Calculations on a N self-interstitial in aluminum nitride (AlN) (charge +2, spin 1/2, about C1 symmetry, nucleus: Al with 4 N at 1.86 to 1.90 Å, 4.46 Å from the atom with the most spin) with PBEsol on HSE06 geometries (remark: the isotropic part lacks core polarization) yield an isotropic ²⁷Al hyperfine coupling a of 7.42 MHz and an axial ²⁷Al hyperfine coupling b (A∥ = a + 2b) of 1.09 MHz.
Calculations on a missing O atom in sapphire (alumina) (charge +1, spin 1/2, about C2 symmetry, nucleus: Al with 5 O at 1.84 to 1.95 Å, with the most spin, mean of 2 alike) with HSE06 (remark: the isotropic part lacks core polarization) yield an isotropic ²⁷Al hyperfine coupling a of 140 MHz and an axial ²⁷Al hyperfine coupling b (A∥ = a + 2b) of 12.8 MHz.